Simulation summary

Q: What does a collision-limit estimate on r²SCAN-D4//PBE0-D3(BJ) give for the gas-phase reaction NiCl2(NMe3) → NiCl2 + NMe3 (remark: not checked against measurements)?
A: The upper bound on log10(k∞/s⁻¹) at 200 °C is 2.5, the upper bound on log10(k∞/s⁻¹) at 300 °C is 5.0 and the upper bound on log10(k∞/s⁻¹) at 400 °C is 6.8.

Q: What does a collision-limit estimate on ωB97M(2)//PBE0-D3(BJ) give for the gas-phase reaction [GaMe]2 → 2 GaMe (remark: not checked against measurements; at the collision or kT/h limit)?
A: The upper bound on log10(k∞/s⁻¹) at 200 °C is 13.0, the upper bound on log10(k∞/s⁻¹) at 300 °C is 13.1 and the upper bound on log10(k∞/s⁻¹) at 400 °C is 13.1.

Q: What does a collision-limit estimate on ωB97M(2)//PBE0-D3(BJ) give for the gas-phase reaction GeCl2(NH2Me) → GeCl2 + MeNH2 (remark: not checked against measurements)?
A: The upper bound on log10(k∞/s⁻¹) at 200 °C is 6.4, the upper bound on log10(k∞/s⁻¹) at 300 °C is 8.4 and the upper bound on log10(k∞/s⁻¹) at 400 °C is 9.8.

Q: What does a collision-limit estimate on ωB97M(2)//PBE0-D3(BJ) give for the gas-phase reaction TaCl4(NH2) → TaCl4 + NH2 (remark: not checked against measurements)?
A: The upper bound on log10(k∞/s⁻¹) at 200 °C is -20.9, the upper bound on log10(k∞/s⁻¹) at 300 °C is -14.1 and the upper bound on log10(k∞/s⁻¹) at 400 °C is -9.3.

Task: estimate the a collision-limit estimate on ωB97M(2)//PBE0-D3(BJ) result for the gas-phase reaction BiMe2(OtBu) → BiMe2 + OtBu (remark: not checked against measurements).
Answer: upper bound on log10(k∞/s⁻¹) at 200 °C -10.3, upper bound on log10(k∞/s⁻¹) at 300 °C -5.1 and upper bound on log10(k∞/s⁻¹) at 400 °C -1.5

Task: estimate the a collision-limit estimate on PBE0-D3(BJ) result for the gas-phase reaction Ti(SiH3)Cl3 → Ti(SiH3)Cl2 + Cl (remark: not checked against measurements).
Answer: upper bound on log10(k∞/s⁻¹) at 200 °C -27.4, upper bound on log10(k∞/s⁻¹) at 300 °C -19.5 and upper bound on log10(k∞/s⁻¹) at 400 °C -14.0

Q: What does a collision-limit estimate on r²SCAN-D4//PBE0-D3(BJ) give for the gas-phase reaction Sc(iPr-amd)3 → Sc(iPr-amd)2 + iPr-amd (iPr-amd: N,N'-diisopropylacetamidinato) (remark: not checked against measurements)?
A: The upper bound on log10(k∞/s⁻¹) at 200 °C is -26.5, the upper bound on log10(k∞/s⁻¹) at 300 °C is -18.0 and the upper bound on log10(k∞/s⁻¹) at 400 °C is -12.0.

Q: What does a collision-limit estimate on PBE0-D3(BJ) give for the gas-phase reaction Y(OAc)3 → Y(OAc)2 + OAc (remark: not checked against measurements; the functionals disagree widely)?
A: The upper bound on log10(k∞/s⁻¹) at 200 °C is -43.3, the upper bound on log10(k∞/s⁻¹) at 300 °C is -32.3 and the upper bound on log10(k∞/s⁻¹) at 400 °C is -24.5.

Q: What does a collision-limit estimate on PBE0-D3(BJ) give for the gas-phase reaction P(SiMe3)Cl2 → PCl2 + SiMe3 (remark: not checked against measurements)?
A: The upper bound on log10(k∞/s⁻¹) at 200 °C is -10.9, the upper bound on log10(k∞/s⁻¹) at 300 °C is -5.7 and the upper bound on log10(k∞/s⁻¹) at 400 °C is -2.0.

Q: What does a collision-limit estimate on CCSD(T)//PBE0-D3(BJ) give for the gas-phase reaction [AlCl2(OtBu)]2 → 2 AlCl2(OtBu) (remark: not checked against measurements)?
A: The upper bound on log10(k∞/s⁻¹) at 200 °C is -12.9, the upper bound on log10(k∞/s⁻¹) at 300 °C is -7.0 and the upper bound on log10(k∞/s⁻¹) at 400 °C is -2.8.

Q: What does a collision-limit estimate on ωB97M-V//PBE0-D3(BJ) give for the gas-phase reaction Ge(dmae)2 → Ge(dmae) + dmae (dmae: 2-dimethylaminoethoxo) (remark: not checked against measurements)?
A: The upper bound on log10(k∞/s⁻¹) at 200 °C is -22.9, the upper bound on log10(k∞/s⁻¹) at 300 °C is -15.1 and the upper bound on log10(k∞/s⁻¹) at 400 °C is -9.7.

Q: What does a collision-limit estimate on PBE0-D3(BJ) give for the gas-phase reaction TiBr4 → TiBr3 + Br (remark: not checked against measurements)?
A: The upper bound on log10(k∞/s⁻¹) at 200 °C is -15.8, the upper bound on log10(k∞/s⁻¹) at 300 °C is -10.0 and the upper bound on log10(k∞/s⁻¹) at 400 °C is -5.9.

Q: What does a collision-limit estimate on ωB97M-V//PBE0-D3(BJ) give for the gas-phase reaction GaCl3(NMe3) → GaCl3 + NMe3 (remark: not checked against measurements)?
A: The upper bound on log10(k∞/s⁻¹) at 200 °C is 1.0, the upper bound on log10(k∞/s⁻¹) at 300 °C is 4.1 and the upper bound on log10(k∞/s⁻¹) at 400 °C is 6.3.

Q: What does a collision-limit estimate on ωB97M(2)//PBE0-D3(BJ) give for the gas-phase reaction TeH(SMe) → TeH + SMe (remark: not checked against measurements; spin-orbit coupling is treated only roughly)?
A: The upper bound on log10(k∞/s⁻¹) at 200 °C is -5.8, the upper bound on log10(k∞/s⁻¹) at 300 °C is -1.9 and the upper bound on log10(k∞/s⁻¹) at 400 °C is 0.9.

Q: What does a collision-limit estimate on ωB97M(2)//PBE0-D3(BJ) give for the gas-phase reaction Zr(NHMe)(NMe2)3 → Zr(NMe2)3 + NHMe (remark: not checked against measurements)?
A: The upper bound on log10(k∞/s⁻¹) at 200 °C is -24.4, the upper bound on log10(k∞/s⁻¹) at 300 °C is -16.9 and the upper bound on log10(k∞/s⁻¹) at 400 °C is -11.6.

Q: What does a collision-limit estimate on CCSD(T)//PBE0-D3(BJ) give for the gas-phase reaction GaBr3(AsH3) → GaBr3 + AsH3 (remark: not checked against measurements)?
A: The upper bound on log10(k∞/s⁻¹) at 200 °C is 12.0 and the upper bound on log10(k∞/s⁻¹) at 300 °C is 12.9.

Task: estimate the a collision-limit estimate on PBE0-D3(BJ) result for the gas-phase reaction YCl2(SH) → YCl2 + SH (remark: not checked against measurements).
Answer: upper bound on log10(k∞/s⁻¹) at 200 °C -25.6, upper bound on log10(k∞/s⁻¹) at 300 °C -18.1 and upper bound on log10(k∞/s⁻¹) at 400 °C -12.9

Q: What does a collision-limit estimate on ωB97M(2)//PBE0-D3(BJ) give for the gas-phase reaction Ga(OMe)3 → Ga(OMe)2 + OMe (remark: not checked against measurements)?
A: The upper bound on log10(k∞/s⁻¹) at 200 °C is -21.5, the upper bound on log10(k∞/s⁻¹) at 300 °C is -14.4 and the upper bound on log10(k∞/s⁻¹) at 400 °C is -9.5.

Q: What does a collision-limit estimate on ωB97M-V//PBE0-D3(BJ) give for the gas-phase reaction HfF4(AsH3) → HfF4 + AsH3 (remark: not checked against measurements; at the collision or kT/h limit)?
A: The upper bound on log10(k∞/s⁻¹) at 200 °C is 13.0.

Task: estimate the a collision-limit estimate on ωB97M(2)//PBE0-D3(BJ) result for the gas-phase reaction Hf(OEt)4 → Hf(OEt)3 + OEt (remark: not checked against measurements).
Answer: upper bound on log10(k∞/s⁻¹) at 200 °C -34.0, upper bound on log10(k∞/s⁻¹) at 300 °C -24.5 and upper bound on log10(k∞/s⁻¹) at 400 °C -17.8

Task: estimate the a collision-limit estimate on r²SCAN-D4//PBE0-D3(BJ) result for the gas-phase reaction Ru(vtms)(CO)4 → Ru(vtms)(CO)3 + CO (vtms: vinyltrimethylsilane) (remark: not checked against measurements).
Answer: upper bound on log10(k∞/s⁻¹) at 200 °C 2.5, upper bound on log10(k∞/s⁻¹) at 300 °C 5.1 and upper bound on log10(k∞/s⁻¹) at 400 °C 7.0

Task: estimate the a collision-limit estimate on ωB97M(2)//PBE0-D3(BJ) result for the gas-phase reaction [ZnCl(SH)]2 → 2 ZnCl(SH) (remark: not checked against measurements).
Answer: upper bound on log10(k∞/s⁻¹) at 200 °C 7.8, upper bound on log10(k∞/s⁻¹) at 300 °C 9.7 and upper bound on log10(k∞/s⁻¹) at 400 °C 11.0

Q: What does a collision-limit estimate on ωB97M(2)//PBE0-D3(BJ) give for the gas-phase reaction SEt2 → SEt + Et (remark: not checked against measurements)?
A: The upper bound on log10(k∞/s⁻¹) at 200 °C is -13.6, the upper bound on log10(k∞/s⁻¹) at 300 °C is -7.7 and the upper bound on log10(k∞/s⁻¹) at 400 °C is -3.6.

Task: estimate the a collision-limit estimate on r²SCAN-D4//PBE0-D3(BJ) result for the gas-phase reaction W(CO)5(PF3) → W(CO)4(PF3) + CO (remark: not checked against measurements).
Answer: upper bound on log10(k∞/s⁻¹) at 200 °C -5.1, upper bound on log10(k∞/s⁻¹) at 300 °C -1.1 and upper bound on log10(k∞/s⁻¹) at 400 °C 1.6

Q: What does a collision-limit estimate on PBE0-D3(BJ) give for the gas-phase reaction Se(NHMe)2 → Se(NHMe) + NHMe (remark: not checked against measurements)?
A: The upper bound on log10(k∞/s⁻¹) at 200 °C is -2.4, the upper bound on log10(k∞/s⁻¹) at 300 °C is 1.4 and the upper bound on log10(k∞/s⁻¹) at 400 °C is 4.1.

Task: estimate the a collision-limit estimate on ωB97M(2)//PBE0-D3(BJ) result for the gas-phase reaction InBr3(NMe3) → InBr3 + NMe3 (remark: not checked against measurements).
Answer: upper bound on log10(k∞/s⁻¹) at 200 °C 2.6, upper bound on log10(k∞/s⁻¹) at 300 °C 5.4 and upper bound on log10(k∞/s⁻¹) at 400 °C 7.4

Q: What does a collision-limit estimate on ωB97M(2)//PBE0-D3(BJ) give for the gas-phase reaction Ti(GeH3)(NMe2)3 → Ti(NMe2)3 + GeH3 (remark: not checked against measurements)?
A: The upper bound on log10(k∞/s⁻¹) at 200 °C is -9.9, the upper bound on log10(k∞/s⁻¹) at 300 °C is -4.9 and the upper bound on log10(k∞/s⁻¹) at 400 °C is -1.5.

Q: What does a collision-limit estimate on PBE0-D3(BJ) give for the gas-phase reaction PH2Me → PH2 + Me (remark: not checked against measurements)?
A: The upper bound on log10(k∞/s⁻¹) at 200 °C is -14.6, the upper bound on log10(k∞/s⁻¹) at 300 °C is -8.9 and the upper bound on log10(k∞/s⁻¹) at 400 °C is -5.0.

Q: What does a collision-limit estimate on r²SCAN-D4//PBE0-D3(BJ) give for the gas-phase reaction TaF → Ta + F (remark: not checked against measurements; spin-orbit coupling is treated only roughly; the program warned about an electronic state)?
A: The upper bound on log10(k∞/s⁻¹) at 200 °C is -46.7, the upper bound on log10(k∞/s⁻¹) at 300 °C is -35.9 and the upper bound on log10(k∞/s⁻¹) at 400 °C is -28.3.

Task: estimate the a collision-limit estimate on ωB97M(2)//PBE0-D3(BJ) result for the gas-phase reaction MnCl(CO)5 → MnCl(CO)4 + CO (remark: not checked against measurements).
Answer: upper bound on log10(k∞/s⁻¹) at 200 °C 4.2, upper bound on log10(k∞/s⁻¹) at 300 °C 6.7 and upper bound on log10(k∞/s⁻¹) at 400 °C 8.4

Task: estimate the a collision-limit estimate on ωB97M-V//PBE0-D3(BJ) result for the gas-phase reaction ZnMe(NEtMe) → Zn(NEtMe) + Me (remark: not checked against measurements).
Answer: upper bound on log10(k∞/s⁻¹) at 200 °C -17.5, upper bound on log10(k∞/s⁻¹) at 300 °C -11.2 and upper bound on log10(k∞/s⁻¹) at 400 °C -6.8

Q: What does a collision-limit estimate on PBE0-D3(BJ) give for the gas-phase reaction AlMe2(dmp) → AlMe2 + dmp (dmp: 3-dimethylaminopropyl) (remark: not checked against measurements)?
A: The upper bound on log10(k∞/s⁻¹) at 200 °C is -24.0, the upper bound on log10(k∞/s⁻¹) at 300 °C is -16.2 and the upper bound on log10(k∞/s⁻¹) at 400 °C is -10.7.